DFT results

Task: estimate the PBE result for NbLaBa2O6 (C2/m, no. 12) (uniaxial [001] strain of -1.5%).
Answer: longest Ba–neighbour distance in the first coordination sphere 2.822 angstrom and mean transverse normal strain 0.536 %

Task: estimate the PBEsol result for Nb3CaBa2O9 (Cmmm, no. 65) (uniaxial [100] strain of +2%).
Answer: longest Ba–neighbour distance in the first coordination sphere 2.923 angstrom and mean transverse normal strain -0.614 %

Q: What does r²SCAN give for PbTiBa2O6 (Amm2, no. 38) ((001)-plane biaxial strain: -1.5%)?
A: The longest Ba–neighbour distance in the first coordination sphere is 3.007 angstrom and the lattice strain perpendicular to the (001) planes is 1.118 %.

Task: estimate the PBEsol result for BaSi (Cmcm, no. 63) ((001)-plane biaxial strain: +1.5%).
Answer: longest Ba–neighbour distance in the first coordination sphere 4.207 angstrom and lattice strain perpendicular to the (001) planes -0.607 %

Task: estimate the PBEsol result for AuBa2SbS4 (Pmmm, no. 47) (at 1 GPa).
Answer: longest Ba–neighbour distance in the first coordination sphere 3.303 angstrom and relative change in volume ΔV/V_0 -2.700 %

Task: estimate the PBEsol result for Ti2SrBaO6 (Cm, no. 8) ((010)-plane biaxial strain: +1.6%).
Answer: longest Ba–neighbour distance in the first coordination sphere 2.950 angstrom and lattice strain perpendicular to the (010) planes -0.750 %

Q: What does PBEsol give for Ru2SrBaO6 (Amm2, no. 38)?
A: The longest Ba–neighbour distance in the first coordination sphere is 2.689 angstrom.

Task: estimate the PBEsol result for yavapaiite-type MoBaP2O8 (uniaxial [001] strain of +2%).
Answer: longest Ba–neighbour distance in the first coordination sphere 3.144 angstrom and mean transverse normal strain -0.494 %

Q: What does PBE give for ZrAg2BaTe4 (Cmm2, no. 35) (uniaxial [010] strain of +1%)?
A: The longest Ba–neighbour distance in the first coordination sphere is 3.812 angstrom and the mean transverse normal strain is -0.139 %.

Q: What does PBEsol give for orthorhombic perovskite ZrBaS3?
A: The longest Ba–neighbour distance in the first coordination sphere is 3.398 angstrom.

Q: What does PBEsol give for Zr2SrBaO6 (Amm2, no. 38)?
A: The longest Ba–neighbour distance in the first coordination sphere is 3.019 angstrom.

Q: What does PBE give for Ru3Sr2BaO9 (P4/mmm, no. 123) (uniaxial [100] strain of -3%) (remark: doubtful)?
A: The longest Ba–neighbour distance in the first coordination sphere is 2.907 angstrom.